yttrium tungsten oxide (YWO4) in #15, neutral W monovacancy, 24 atoms per supercell, pure elements as reference
functional: r²SCAN
E_f: 5.35 eV

hafnium zirconium carbide (HfZrC) in #156
functional: HSE
mean density of states in a window of roughly ±0.4 eV centred on EF: 0.529 states/eV per atom

Ca2YAu3 in Cmmm, (010) surface, 7.6 Å film
functional: HSE
remark: doubtful: it includes the strain energy of another functional's geometry
surface energy σ: 0.65 J/m^2

SrMgAg2Zn2 intermetallic in #164
functional: GGA-PBEsol
mean density of states in a window of roughly ±0.2 eV centred on EF: 0.408 states/eV per atom

YLu3As2SbBi in #6
functional: r²SCAN
density ρ: 8.655 g/cc
average nearest-neighbor distance ⟨dNN⟩: 2.917 Å
a-axis length: 7.246 Å
cell length b: 4.182 Å
lattice constant c: 7.339 Å
interaxial angle β in the conventional cell: 109.2 degrees

Cs2VF4 in I4/mmm, (001) surface, 7.3 Å film
functional: GGA-PBEsol
remark: not the ground state; doubtful: the k-mesh, or the interpolation on it, may be too coarse
largest atomic spin magnetic moment: 2.291 μ_B

barium ruthenium phosphide (BaRuP) in #129, (101) surface plane, 3.7-Å-thick slab
functional: r²SCAN
workfunction: 3.53 eV

B2 IrAl in #221, vanadium substituting for Ir, 1 out of 16
functional: AM05
mean density of states in a window of roughly ±0.4 eV centred on EF: 0.275 states/eV per atom
spin polarization around the Fermi energy: -18.36 %
total magnetization of the cell: 2.964 μ_B
largest atomic spin magnetic moment: 2.101 μ_B

Hf2TaS3Te3, P substituting for Te (site 2 of 3) in a sheet, 1 out of 9
functional: r2SCAN-L
mean density of states in a window of roughly ±0.4 eV centred on EF: 0.342 states/eV per atom

rhombohedral perovskite LaGaO3
functional: r²SCAN
remark: doubtful
harmonic mean of the directional hole effective masses: 1.309 m₀

barium thallium arsenide (BaTlAs) in #156, (11-20) surface plane, 11.5-Å-thick slab
functional: HSE
ionization potential (IP): 3.61 eV

Cs5AgO2Te in #123
functional: HSE
calculated width of the largest electronic gap close to EF: 2.215 eV
calculated occupied-unoccupied gap: 2.215 eV